Simulation summary

[dielectric-dependent PBE0] amorphous Zr0.6Ca0.4O1.6 deposited on 4H-SiC (remark: a learned potential made the glass): theoretical insulator band gap = 5.79 eV
[dielectric-dependent PBE0] amorphous ScTaO4 deposited on GaN (remark: a learned potential made the glass): theoretical insulator band gap = 5.75 eV
[dielectric-dependent PBE0] amorphous Al2Si2O7 on GaN (remark: a learned potential made the glass): theoretical insulator band gap = 8.55 eV
[dielectric-dependent PBE0] amorphous Sc0.8Al0.2O0.91N0.39 deposited on 4H-SiC (remark: a learned potential made the glass): theoretical insulator band gap = 4.34 eV
[dielectric-dependent PBE0] amorphous Si0.8Sc0.2O1.38N0.35 deposited on 4H-SiC (remark: a learned potential made the glass): theoretical insulator band gap = 7.23 eV
[dielectric-dependent PBE0] amorphous La0.6Al0.4O0.91N0.39 deposited on 4H-SiC (remark: a learned potential made the glass): theoretical insulator band gap = 3.86 eV
[dielectric-dependent PBE0] amorphous Al0.5Sr0.5O0.76N0.33 on GaN (remark: a learned potential made the glass): theoretical insulator band gap = 3.92 eV
[dielectric-dependent PBE0] amorphous La0.6Al0.4O1.09N0.27 deposited on 4H-SiC (remark: a learned potential made the glass): theoretical insulator band gap = 4.43 eV
[dielectric-dependent PBE0] amorphous Ta0.5Tb0.5O1.71N0.19 deposited on 4H-SiC (remark: a learned potential made the glass; 4f levels left out): theoretical insulator band gap = 5.19 eV
[dielectric-dependent PBE0] amorphous Mg0.7Al0.3O1.15 deposited on GaN (remark: a learned potential made the glass): theoretical insulator band gap = 6.15 eV
[dielectric-dependent PBE0] amorphous Y0.6Ge0.4O1.24N0.31 deposited on 4H-SiC (remark: a learned potential made the glass): theoretical insulator band gap = 4.89 eV
[dielectric-dependent PBE0] amorphous Ta0.7Si0.3O2.35 on GaN (remark: a learned potential made the glass): theoretical insulator band gap = 6.19 eV